First-principles data

Ca₂N₂Br [C2/c] was studied in hybrid DFT (HSE06), where its calculated bandgap energy equals 0.00 eV.
LaY6Te8 [Fm-3m] was studied in r2SCAN+rVV10, where its calculated bandgap energy equals 0.00 eV.
CoMnB₂O₅ [P1̄] was studied in hybrid DFT (HSE06), where its calculated bandgap energy equals 4.37 eV.
Within GW (G0W0@r2SCAN), BaBiO(AsO4) [P-1] is found to have a calculated bandgap energy of 5.65 eV.
Within hybrid DFT (HSE06), Ag₂SeBr₅ [Cmcm] is found to have a calculated bandgap energy of 0.00 eV.
CaAgAu₂ [Cmcm] was studied in DFT (r2SCAN), where its calculated bandgap energy equals 0.00 eV.
Within hybrid DFT (HSE06), Cs₂Fe(SO₄)₂·6H₂O [P2₁/c] is found to have a calculated bandgap energy of 4.31 eV.
Rb₂LiCdBr₅ [Cmc2₁] was studied in r2SCAN+rVV10, where its calculated bandgap energy equals 3.41 eV.
BaU4O10 [I4/mmm] was studied in hybrid DFT (HSE06), where its calculated bandgap energy equals 0.11 eV.
Within hybrid DFT (HSE06), AsP2 [C2/m] is found to have a calculated bandgap energy of 0.00 eV.
NiTi2S4 [Fd-3m] was studied in hybrid DFT (HSE06), where its calculated bandgap energy equals 0.00 eV.
Rb₂Na₃InO₄ [Pnnm] was studied in hybrid DFT (HSE06), where its calculated bandgap energy equals 3.49 eV.
Within hybrid DFT (HSE06), Ca₃Si₄ [P6₃/m] is found to have a calculated bandgap energy of 0.72 eV. As measured, Ca3Si4 (P63/m) has a band gap of 0.63 eV (indirect; film composition close to Ca3Si4).
Within DFT (r2SCAN), Ca₃Pt₂Sn₇ [Cmmm] is found to have a calculated bandgap energy of 0.00 eV.
Within hybrid DFT (HSE06), Tl₂SrNpF₈ [Pmmm] is found to have a calculated bandgap energy of 3.46 eV.
InGaUCl6 [P-31c] was studied in r2SCAN+U, where its calculated bandgap energy equals 1.29 eV.